HSE06 ΔSCF on r²SCAN+rVV10 geometries predicts that a surface As atom (bonded to H and 3 Ga; 0.4 Å below the adsorbate-free surface's top heavy atom) beside the adsorbed product of the step H2S → SH* + H* (H2S dissociates at a bond to H) on clean GaAs(110) surface (areal coverage of 0.74 per square nanometer) (remark: its lab check passed, but had no case like this; its calibration, in a metal, may not carry over; the product may have lower forms) has an As 3d5/2 BE (vs. E_vac of the adsorbate-free surface, one-point calibration to experiment) of 46.35 eV.